rev-vdW-DF2//r2SCAN+rVV10 predicts that the reaction InCp → C5H4In* + H* (by C-H scission; InCp = (cyclopentadienyl)indium) at a full inhibitor layer of butanethiol (bound by BuSH → C4H9S* + ½ H2; 5.9 per nm²) on bare molybdenum(110) (1.54 nm² surface unit cell) (remark: not checked against measurements; the inhibitors move aside, over an unknown barrier) has a reaction energy (from the separated reactants to the adsorbed products) of 1.32 eV.

ωB97M-V//r2SCAN+rVV10 predicts that the reaction O-H* + MoO2Cl2 → O-MoO2Cl* + HCl at a full inhibitor layer of octylphosphonic acid (bound by OctPO3H2 + OH* → PC8H18O3* + H2O; 4.1 per nm²), less one molecule per cell, on amorphous SiO2 with 4.1 OH per 100 Å² of surface (1.45 nm² surface unit cell) (remark: not checked against measurements; one patch of a glass that a learned potential made; the reference layer relaxed to a lower form; the slab has a lower form; the top may be a constrained point on the way into the layer) has a transition-state energy (relative to the separated reactants) of -0.19 eV.

transition-state theory on HSE06-D3(BJ)//r2SCAN+rVV10 predicts that tetrakis(dimethylamido)hafnium adsorbed on a full inhibitor layer of aniline (bound by aniline + OH* → C6H6N* + H2O; 3.3 per nm²), less one molecule per cell, on hydroxylated hexagonal La2O3(0001) slab with a surface OH concentration of 10.0 nm⁻² (1.20 nm² surface unit cell) (remark: not checked against measurements; the slab has a lower form; the surface has many forms, and lower ones may exist; with estimated vibrations) has a Arrhenius activation energy of molecular desorption (250 °C) of 0.91 eV, a log10 of the rate constant of molecular desorption in s⁻¹ (150 °C) of 8.2, a log10 of the rate constant of molecular desorption in s⁻¹ (250 °C) of 10.3 and a log10 of the rate constant of molecular desorption in s⁻¹ (350 °C) of 11.7.

r2SCAN+rVV10 gives the reaction N-H* + MoCp2H2 → N-MoH(C5H5)2* + H2 (MoCp2H2 = bis(cyclopentadienyl)dihydridomolybdenum) at a full inhibitor layer of acetic acid (bound by AcOH + NH2* → C2H3O2* + NH3; 4.3 per nm²) on amorphous Si3N4 with 4.3 NH2 and 4.3 NH per nm² (1.16 nm² cell) (remark: a spectator ligand has slipped on or left its metal; an unconfirmed saddle; one patch of a glass that a learned potential made; the slab has a lower form) a reacting H-H distance at the transition state of 1.01 Å, a reacting Mo-N distance at the transition state of 2.21 Å, a reacting N-H distance at the transition state of 1.34 Å and a reacting Mo-H distance at the transition state of 1.82 Å.

transition-state theory on rev-vdW-DF2//r2SCAN+rVV10 predicts that the reaction HfCp(OMe)3 → Hf(C5H5)(OMe)2* + OMe* (HfCp(OMe)3 = (cyclopentadienyl)trimethoxohafnium) at a full inhibitor layer of acetic acid (bound by AcOH → C2H3O2* + ½ H2; 6.7 per nm²) on bare copper(111) (1.48 nm² surface unit cell, gas-phase pressure of 10 Pa) (remark: not checked against measurements; an unconfirmed saddle; the inhibitors move aside, over an unknown barrier; with estimated vibrations) has a log10 of the net rate per site in s⁻¹, ignoring competing reactions (150 °C) of -27.2, a log10 of the net rate per site in s⁻¹, ignoring competing reactions (250 °C) of -22.8 and a log10 of the net rate per site in s⁻¹, ignoring competing reactions (350 °C) of -19.9.

RPBE//r2SCAN+rVV10 predicts that H2O adsorbed on a full inhibitor layer of butyl(dimethylamino)dimethylsilane (bound by SiMe2(nBu)(NMe2) → SiC8H20N* + ½ H2; 1.9 per nm²) on bare Ru(0001) (1.57 nm² cell) (remark: r2SCAN+rVV10 missed its lab check on layers' densities and losses) has a molecular adsorption energy (negative if bound) of 0.27 eV.

transition-state theory on optB88-vdW//r2SCAN+rVV10 predicts that the reaction O-H* + Ru(cymene)(chd) → O-Ru(cymene)(chd·H)* (Ru(cymene)(chd) = (1,3-cyclohexadiene)(p-cymene)ruthenium) on hydroxylated m-ZrO2(-111) with 4.5 × 10¹⁴ bridging OH/cm² (1.33 nm² surface unit cell, gas-phase pressure of 10 Pa) (remark: r2SCAN+rVV10 missed its lab check on sticking probabilities; a lower path may exist; the product can fall back, so it assumes a further step that takes 1 s; the saddle may be that of another motion; with estimated vibrations) has a log10 of the net rate per site in s⁻¹, ignoring competing reactions (150 °C) of -11.2, a log10 of the net rate per site in s⁻¹, ignoring competing reactions (250 °C) of -11.9, a log10 of the net rate per site in s⁻¹, ignoring competing reactions (350 °C) of -12.5 and a log10 of the net rate per site in s⁻¹, ignoring competing reactions (450 °C) of -12.8.

transition-state theory on optB88-vdW//r2SCAN+rVV10 predicts that the reaction C5H7O2* + H2O → Hacac + OH* at a full inhibitor layer of acetylacetone (enol) (bound by Hacac → C5H7O2* + ½ H2; 2.7 per nm²) on bare cobalt(0001) (1.47 nm² surface unit cell, gas-phase pressure of 10 Pa) (remark: r2SCAN+rVV10 missed its lab check on layers' densities and losses; a higher saddle may lie on the way) has a Arrhenius activation energy of the reaction from the adsorbed state (250 °C) of 0.68 eV, a log10 of the rate constant of the reaction from the adsorbed state in s⁻¹ (250 °C) of 4.3, a log10 of the reverse rate constant in s⁻¹ (250 °C) of 12.7 and a log10 of the reaction probability per collision (250 °C) of -7.8.